With PBEsol on rescaled r²SCAN geometries, we obtain for a freestanding 3.08-nm-thick (100)-oriented thin film of Ir (space group Fm-3m, cubic) (16 atomic layers) a density of states at the Fermi level of 0.926 states/(eV atom).